formula  space group  case  experimental value  theory  calculated band gap [eV]
Mn$_2$O$_3$ (manganese(III) oxide)  R$\bar{3}$c, no. 167  spin-unpolarized  Mn2O3 (ζ, perovskite, P-1): band gap = 0.45 eV (direct)  revPBE+U  0.00